According to r²SCAN, the Al3F11(010) surface (C2/m, #12) (remark: may be polar) has an E_surf of 1.03 J/m².